Computed values

Formula & Case & Functional & Remark & Result \\
\hline
the reaction MoH2(EtCp)2* → MoH2(EtCp)* + (EtCp)* on Mo(110) precovered with 9.1 H per nm² & 1.75 nm² cell & r2SCAN+rVV10//rev-vdW-DF2 & the same calculation in rev-vdW-DF2 missed its lab check on clean surfaces' barriers; only an estimate, as no saddle converged & transition-state level on the energy profile, with the gas-phase reactant as zero -4.30 eV; transition-state energy relative to that on the clean surface, both referenced to the gas phase 0.54 eV \\
the reaction Rh(CH2CHCHCH2)(Cp)* → Rh(Cp)* + CH2CHCHCH2* on Rh(111) precovered with 7.6 CO per nm² & 1.57 nm² cell & rev-vdW-DF2 & this method missed its lab check on clean surfaces' barriers; a lower path may have been missed; DFT didn't follow the whole path & transition-state level on the energy profile, with the gas-phase reactant as zero -1.39 eV \\
the reaction MoCl5* → MoCl4* + Cl* on Si-terminated tetragonal MoSi2(112) precovered with 5.6 I per nm² & 1.24 nm² cell & RPBE//rev-vdW-DF2 & the surface itself rearranges; the layer rearranges into a higher form than its reference, and a lower one may exist; the search may have missed a lower arrangement of the layer; any barrier to entering the layer is left out; the top lies below the separated reactants or products & transition-state level on the energy profile, with the gas-phase reactant as zero 0.82 eV \\
N$_{2}$O* → N$_{2}$* + O* on Ru(0001) at a p-cymene precoverage of 0.6 nm⁻² & 1.59 nm² cell, cymene: p-cymene & RPBE//rev-vdW-DF2 & any barrier to entering the layer is left out & transition-state level on the energy profile, with the gas-phase reactant as zero -0.14 eV \\